Within HSE, tetragonal MgIn2Se4 (No. 82) is found to have a heat of formation of -0.89 eV per atom.